Crystal	Symmetry	Case	Functional	Remark	Result
orthorhombic W2MoVSe8	Pmm2	antimony substitutional on tungsten (Sb(W)) (site 2 of 2), 1/4 substitution	vdW-DF2	-	ΔE_sub 3.61 eV
hexagonal TiNi7	P-6m2	neutral vacancy on the nickel sublattice (V(Ni)) (site 2 of 3), 24-atom supercell, Ni-rich conditions	GAM	doubtful: it includes the strain energy of another functional's geometry	formation energy 2.09 eV
tetragonal CaSc4Pd5(110) surface	P4/mmm	4.7 Å thick	LDA	doubtful: it includes the strain energy of another functional's geometry	surface energy per unit area 1.38 J/m2
NaCd2InS4	I-42m	(100) surface, 6.0 Å film	HSE	-	computed smallest valence-to-conduction band gap at the same k-point 2.506 eV
triclinic Hf5In2	P-1	-	GGA-PBEsol	-	density of states within about 0.4 eV of the Fermi energy 0.921 states/eV per atom
hexagonal LaPdPb	P-62m	-	r2SCAN+rVV10	-	atomic volume 24.6 Å³/atom
monoclinic Sr3CaAl8	Cm	neutral vacancy on the strontium sublattice (V(Sr)) (next to 12 Al, 3 Ca and 1 Sr), 36-atom simulation cell	r2SCAN+SOC	-	density of states within about 0.4 eV of the Fermi energy 0.469 states/eV per atom
Rh2PdSi2	P4/mbm	neutral Pd vacancy, 30-atom cell, from the pure elements	GGA-PBEsol	-	formation energy 1.40 eV
tetragonal CaIrSn(100) surface	P4/nmm	8.8 Å thick	TASK	-	density of states within about 0.2 eV of the Fermi energy 0.312 states/eV per atom
cubic RuRhAlSi	F-43m	neutral vacancy on the aluminum sublattice (V(Al)), 32-site supercell, all Δμ = 0 relative to the elemental phases	mBEEF	doubtful: it includes the strain energy of another functional's geometry	formation energy 1.04 eV
trigonal Ni2AgCuAl6	P3m1	neutral aluminum-on-nickel antisite defect (Al(Ni)) (site 1 of 2), 40-atom simulation cell	HISS	-	density of states within about 0.4 eV of the Fermi energy 0.190 states/eV per atom
rhombohedral MgHgO2	R-3m	calcium substitutional on magnesium (Ca(Mg)), 1/13 substitution	r2SCAN+rVV10	-	ΔE_sub -0.55 eV
Ca6GaAl	I4/mmm	(100) surface, 10.5 Å film	GGA-PBEsol	-	density of states within about 0.2 eV of the Fermi energy 0.843 states/eV per atom
rhombohedral MgCdZn2Te4(11-20) surface	R3m	4.4 Å thick	HSE	-	surface energy per unit area 0.21 J/m2
trigonal K2CuIrH6(11-20) surface	P-3m1	11.3 Å thick	r²SCAN	-	surface energy per unit area 0.36 J/m2
rhombohedral KTlCl2(11-20) surface	R3m	4.3 Å thick	HSE	-	surface energy per unit area 0.13 J/m2
tetragonal Mg2LaZn4	I4/mmm	neutral vacancy on the lanthanum sublattice (V(La)), 28-atom simulation cell	r²SCAN	doubtful: the result may have an error that comes from the set-up or the analysis	mean outward displacement of first-shell atoms from the defect site -0.089 Å
TaNb3Mo4	Pmmm	-	SG4	-	density of states within about 0.4 eV of the Fermi energy 0.730 states/eV per atom
In4AlP3As2	Imm2	-	HISS	-	computed widest band gap in the vicinity of the Fermi level 1.715 eV; computed energy of the lowest unoccupied state relative to the highest occupied state 1.715 eV
SrAu6Ge	R-3m	-	GGA-PBEsol	-	ΔHf -0.24 eV/atom
tetragonal GdRu4Sn6	I-42m	-	HSE	-	net spin moment 0.65 μB/atom
monoclinic PtGeSb(001) surface	P21/c	5.8 Å thick	r²SCAN	-	density of states within about 0.2 eV of the Fermi energy 0.212 states/eV per atom
HgTe	P3221	Zr substituting for Hg, 1 in 12	GGA-PBEsol	-	length of lattice vector c 10.45 Å; average bond length at the dopant site (2 nearest neighbors) 2.881 Å
Zn4Al	R-3m	(0001) surface, 10.9 Å film	HSEsol	-	WF 4.36 eV